crystal; system; functional; remark; result
amorphous ternary oxide containing gallium and zinc in a mole ratio of 1 to 2; O atom (bonded to 4 Zn at 1.91 to 2.05 Å), defect-free, quenched sample 3; HSE06 on r²SCAN geometries; "such values missed their lab check; a learned potential made the glass"; quadrupole coupling C_Q of ¹⁷O -1.78 MHz
amorphous ternary oxide containing gallium and zinc in a mole ratio of 1 to 5; "O atom (bonded to 3 Ga; 2.89 Å from the defect) at an O vacancy holding one H (charge +1; as H on metal; the missing O was bonded to 1 Ga and 3 Zn; nearest metals Ga at 1.8 Å, Zn at 2.1 Å, Zn at 2.6 Å, Zn at 2.8 Å and Ga at 3.2 Å)"; r2SCAN; "such values missed their lab check; a learned potential made the glass"; "quadrupole coupling C_Q of ¹⁷O 5.15 MHz; field-gradient asymmetry η 0.59"
amorphous ternary oxide containing indium and gallium in a mole ratio of 1 to 1; "O atom (bonded to 3 Ga; 2.24 Å from the defect) at interstitial H (charge -1; as a hydroxyl; nearest metals Ga at 2.3 Å, Ga at 2.6 Å, In at 2.6 Å, In at 2.9 Å and Ga at 3.1 Å)"; r2SCAN; "such values missed their lab check; a learned potential made the glass; metals trap two of the electrons, and in HSE06 such forms are almost never as stable as charge +1; includes a lasting rearrangement of the glass"; "quadrupole coupling C_Q of ¹⁷O 6.29 MHz; field-gradient asymmetry η 0.18"
amorphous In-Ga-Zn-O (In:Ga:Zn = 2:1:2); "O atom (bonded to 2 In, 1 Ga and 1 Zn; 3.50 Å from the defect) at an O vacancy holding one H (charge -1; as H on metal; the missing O was bonded to 3 In and 1 Ga; nearest metals Ga at 1.8 Å, In at 2.2 Å, In at 2.4 Å, In at 2.5 Å and Ga at 3.4 Å)"; LAK on r²SCAN geometries; "such values missed their lab check; a learned potential made the glass; it may ionize in a larger cell; metals trap two of the electrons, and in HSE06 such forms are almost never as stable as charge +1"; quadrupole coupling C_Q of ¹⁷O 1.57 MHz
amorphous ternary oxide containing indium and gallium in a mole ratio of 1 to 2; "O atom (bonded to 1 In and 2 Ga; 2.38 Å from the defect) at interstitial H (charge +1; as a hydroxyl; nearest metals Ga at 2.3 Å, Ga at 2.4 Å, In at 2.8 Å, Ga at 3.0 Å and Ga at 3.0 Å)"; r2SCAN; "such values missed their lab check; a learned potential made the glass"; "quadrupole coupling C_Q of ¹⁷O 4.99 MHz; field-gradient asymmetry η 0.41"
amorphous In-Ga-Zn oxide (In:Ga:Zn = 3:1:1); "O atom (bonded to 3 In; 2.67 Å from the defect) at an O vacancy with one H 2.9 Å away (charge -1; as H on metal; the missing O was bonded to 2 In, 1 Ga and 1 Zn; the metals nearest to the vacant site are In at 1.4 Å, Ga at 1.7 Å, In at 2.5 Å, Zn at 2.5 Å and In at 3.6 Å)"; r2SCAN; "such values missed their lab check; a learned potential made the glass; metals trap two of the electrons, and in HSE06 such forms are almost never as stable as charge +1"; "quadrupole coupling C_Q of ¹⁷O 5.94 MHz; field-gradient asymmetry η 0.74"
amorphous ternary oxide containing indium and gallium in a mole ratio of 3 to 1; "O atom (bonded to 2 In and 1 Ga; 3.90 Å from the defect) at interstitial H (charge -1; as a hydroxyl; nearest metals Ga at 2.3 Å, Ga at 2.4 Å, In at 2.8 Å, In at 3.0 Å and In at 3.1 Å)"; LAK on r²SCAN geometries; "such values missed their lab check; a learned potential made the glass; it may ionize in a larger cell; metals trap two of the electrons, and in HSE06 such forms are almost never as stable as charge +1"; quadrupole coupling C_Q of ¹⁷O 3.79 MHz
amorphous In-Ga-Zn-O (In:Ga:Zn = 1:4:1); "O atom (bonded to 2 In, 1 Ga and 1 Zn; 3.45 Å from the defect) at an O vacancy (charge 0; the missing O was bonded to 2 Ga and 1 Zn; nearest metals Ga at 1.5 Å, Ga at 1.6 Å, Zn at 2.2 Å, Zn at 3.6 Å and Zn at 3.6 Å)"; r2SCAN; "such values missed their lab check; a learned potential made the glass"; "quadrupole coupling C_Q of ¹⁷O 3.16 MHz; field-gradient asymmetry η 0.79"
amorphous ternary oxide containing indium and zinc in a mole ratio of 5 to 1; O atom (bonded to 3 In and 1 Zn at 2.06 to 2.30 Å), defect-free, quenched sample 7; r2SCAN; "such values missed their lab check; a learned potential made the glass"; "quadrupole coupling C_Q of ¹⁷O -1.62 MHz; field-gradient asymmetry η 0.89"
amorphous In-Ga-Zn-O (In:Ga:Zn = 3:1:2); "O atom (bonded to 1 In, 1 Ga and 1 Zn; 3.91 Å from the defect) at interstitial H (charge -1; as a hydroxyl; nearest metals Ga at 2.3 Å, Zn at 2.6 Å, In at 2.7 Å, Ga at 2.8 Å and In at 2.8 Å)"; LAK on r²SCAN geometries; "such values missed their lab check; a learned potential made the glass; it may ionize in a larger cell; metals trap two of the electrons, and in HSE06 such forms are almost never as stable as charge +1"; quadrupole coupling C_Q of ¹⁷O -3.33 MHz
amorphous In-Ga-Zn oxide (In:Ga:Zn = 3:2:1); "O atom (bonded to 2 In and 1 Ga; 3.00 Å from the defect) at interstitial H (charge -1; as a hydroxyl; nearest metals In at 2.6 Å, Zn at 2.6 Å, In at 2.7 Å, Ga at 2.8 Å and Ga at 3.0 Å)"; HSE06 on r²SCAN geometries; "such values missed their lab check; a learned potential made the glass; it may ionize in a larger cell; metals trap two of the electrons, and in HSE06 such forms are almost never as stable as charge +1; the sign means little, as η is near 1"; quadrupole coupling C_Q of ¹⁷O 5.41 MHz
amorphous In-Ga oxide (In:Ga = 2:1); "O atom (bonded to 2 In and 1 Ga; 3.40 Å from the defect) at interstitial H (charge -1; as H on metal; nearest metals In at 1.7 Å, Ga at 2.6 Å, In at 2.8 Å, In at 3.0 Å and In at 3.4 Å)"; LAK on r²SCAN geometries; "such values missed their lab check; a learned potential made the glass; usually not the lowest form at this charge; includes a lasting rearrangement of the glass"; quadrupole coupling C_Q of ¹⁷O 4.68 MHz
low-density a-InGaZnO4 model with ρ = 4.75 g·cm⁻³; "O atom (bonded to 1 In, 1 Ga and 1 Zn; 2.72 Å from the defect) at interstitial H (charge +1; as a hydroxyl; nearest metals Ga at 2.4 Å, Zn at 2.6 Å, In at 2.7 Å, Ga at 3.2 Å and Zn at 3.3 Å)"; LAK on r²SCAN geometries; "such values missed their lab check; a learned potential made the glass; includes a lasting rearrangement of the glass"; quadrupole coupling C_Q of ¹⁷O 4.70 MHz
amorphous In-Ga-Zn-O (In:Ga:Zn = 2:1:3); "O atom (bonded to 1 In, 1 Ga and 2 Zn; 3.89 Å from the defect) at an O vacancy holding two H (charge 0; as two H on metals; the missing O was bonded to 3 In and 1 Zn; nearest metals In at 2.0 Å, Zn at 2.3 Å, In at 2.5 Å, In at 2.5 Å and Zn at 2.6 Å)"; HSE06 on r²SCAN geometries; "such values missed their lab check; a learned potential made the glass"; quadrupole coupling C_Q of ¹⁷O 2.64 MHz
amorphous In-Ga-Zn-O (In:Ga:Zn = 2:3:1); "O atom (bonded to 1 In and 2 Ga; 3.07 Å from the defect) at interstitial H (charge +1; as a hydroxyl; nearest metals Ga at 2.5 Å, In at 2.7 Å, In at 2.9 Å, Zn at 3.1 Å and Ga at 3.1 Å)"; LAK on r²SCAN geometries; "such values missed their lab check; a learned potential made the glass"; quadrupole coupling C_Q of ¹⁷O 5.75 MHz
amorphous ternary oxide containing indium and zinc in a mole ratio of 1 to 5; O atom (bonded to 1 In and 3 Zn at 1.94 to 2.17 Å), defect-free, quenched sample 5; r2SCAN; "such values missed their lab check; a learned potential made the glass"; "quadrupole coupling C_Q of ¹⁷O 1.94 MHz; field-gradient asymmetry η 0.58"